We ran r2SCAN ΔSCF on an O atom (neighbours Ga at 1.84 Å (which has 4 O), In at 2.09 Å (4 O), In at 2.14 Å (5 O); 2.75 Å from the defect) at an O vacancy (charge +2; the missing O was bonded to 2 In and 1 Ga; nearest metals In at 2.1 Å, In at 2.3 Å, Ga at 2.7 Å, Ga at 3.3 Å and Ga at 3.9 Å) in amorphous InGaZnO4 with a low mass density of 4.75 g cm⁻³ (remark: not checked against measurements; a learned potential made the glass; without the cell's charged background, about 0.2 eV higher per unit of positive charge) and found that its ΔEB(O 1s) with respect to the pristine-film O average is 0.19 eV.

We ran HSE06 ΔSCF on r2SCAN geometries on C on Si's site next to interstitial Li in α-quartz SiO2 (P3221) (charge -1, atom: O with 1 C at 1.36 Å and 1 Si at 1.64 Å, 1.4 Å from the defect) (remark: such values missed their lab check) and found that its O 1s BE shift vs. pristine crystal is -0.67 eV.